Simulation summary

[r2SCAN+rVV10] isolated Al adatom on Zn(0001) at an A step (square microfacet) (remark: the adatom is metastable, as it's lower once it enters or rearranges the surface): distance to the nearest Zn atom at the step's foot = 2.55 angstrom, Bader charge at the foot of the step = 0.72 e, absolute Hirshfeld spin moment at the foot of the step = 0.00 μ_B